Calculated properties

With GGA-PBEsol, we obtain for Al5 B1 N6 [P3m1, No. 156] (at p = 10 GPa) a harmonic average of the effective mass of holes over crystal directions of 0.920 mₑ.
With LDA+U, we obtain for Li2 O4 Pb1 Ti1 [I4̄m2, No. 119] (at p = 2 GPa) a harmonic average of the effective mass of holes over crystal directions of 0.628 mₑ.
With GGA-PBEsol, we obtain for Mg2MnSe3 [C2/m] (+2% biaxial strain in the (100) plane) a harmonic average of the effective mass of holes over crystal directions of 0.497 mₑ, a highest spin moment of any atom of 4.232 μB, an energy relative to the unstrained structure of 6.375 meV atom⁻¹ and a direction-averaged in-plane stress σ_ip (positive for tension) of 2.562 GPa.
With WC, we obtain for Ba4PbHf5O15 [P4/mmm] a harmonic average of the effective mass of holes over crystal directions of 1.758 mₑ.
With GGA-PBEsol, we obtain for Cd5 S4 Se1 [R3m, No. 160] a harmonic average of the effective mass of holes over crystal directions of 0.303 mₑ.
With LDA+U, we obtain for Hf1 O6 Sr2 Zr1 [I4/m, No. 87] (remark: doubtful) a harmonic average of the effective mass of holes over crystal directions of 2.224 mₑ.
With r2SCAN meta-GGA, we obtain for Ag3 P1 S4 [I4̄2m, No. 121] (remark: doubtful) a harmonic average of the effective mass of holes over crystal directions of 0.752 mₑ.
Calculations on Ba3HfTi2O9 [P4/mmm] (+2% uniaxial strain along [001]) with GGA-PBE yield a harmonic average of the effective mass of holes over crystal directions of 1.781 mₑ, an energy relative to the unstrained structure of 3.818 meV atom⁻¹ and a stress along the uniaxial loading direction (positive for tension) of 4.558 GPa.
Calculations on Ca2ZrTiO6 [Amm2] with rSCAN (remark: doubtful) yield a harmonic average of the effective mass of holes over crystal directions of 1.624 mₑ.
Calculations on O9 Pb3 Sn1 Ti2 [Cm, No. 8] with LAK yield a harmonic average of the effective mass of holes over crystal directions of 0.664 mₑ.
With GGA-PBE, we obtain for AgIO3 [P63] a harmonic average of the effective mass of holes over crystal directions of 2.231 mₑ.
Calculations on CdMg3S3Te [P3m1] with GLLB-SC yield a harmonic average of the effective mass of holes over crystal directions of 0.521 mₑ.
Calculations on Ba4 Bi3 Na1 O1 [I4/mcm, No. 140] with DFT-LDA yield a harmonic average of the effective mass of holes over crystal directions of 0.582 mₑ.
With PBE+D3(BJ), we obtain for ice VIII (H2O) [I41/amd] (+5.4% shear strain between [110] and [001]) a harmonic average of the effective mass of holes over crystal directions of 3.506 mₑ, an energy relative to the unstrained structure of 0.830 meV atom⁻¹ and a shearing stress of 0.789 GPa.
With RPBE, we obtain for Ba2 La1 O6 Ta1 [C2/m, No. 12] (under biaxial strain of -2% in the (001) plane) (remark: doubtful) a harmonic average of the effective mass of holes over crystal directions of 2.843 mₑ.
Calculations on Al1 Cu2 In1 Se4 [I4̄, No. 82] (-3% uniaxial strain parallel to [100]) with GGA-PBEsol (remark: doubtful: the gap is so narrow that the bands may be inverted) yield a harmonic average of the effective mass of holes over crystal directions of 0.101 mₑ.
With r2SCAN meta-GGA, we obtain for Cd6SeSTe4 [P3] a harmonic average of the effective mass of holes over crystal directions of 0.253 mₑ.
Calculations on Al2 As1 P1 [R3m, No. 160] with r2SCAN meta-GGA yield a harmonic average of the effective mass of holes over crystal directions of 0.307 mₑ.
With DFT-LDA, we obtain for PbSnO3 [Pm-3m] (at 5 GPa) (remark: doubtful) a harmonic average of the effective mass of holes over crystal directions of 1.366 mₑ.
With GGA-PBE, we obtain for InGaO3 [Cm] (+2.4% biaxial strain in the (001) plane) (remark: doubtful) a harmonic average of the effective mass of holes over crystal directions of 0.749 mₑ.
Calculations on Ge1 N4 Si2 [P2₁/m, No. 11] (at p = 5 GPa) with GFN1-xTB (tight binding) yield a harmonic average of the effective mass of holes over crystal directions of 2.079 mₑ.
With GGA-PBE, we obtain for Ag1 Al1 O8 Pt3 [R3m, No. 160] (ε_biax = +2% in the (0001) plane, all other strains zero) (remark: doubtful) a harmonic average of the effective mass of holes over crystal directions of 5.046 mₑ.
With optB88-vdW, we obtain for Cu1 In2 Li1 Te4 [I4̄, No. 82] (under biaxial strain of +3% in the (001) plane) a harmonic average of the effective mass of holes over crystal directions of 0.205 mₑ.
With r2SCAN meta-GGA, we obtain for Li4 O10 Pb1 Si1 Ti2 [P4̄m2, No. 115] (in the Li₄Ti₂SiGeO₁₀ lattice) a harmonic average of the effective mass of holes over crystal directions of 1.526 mₑ.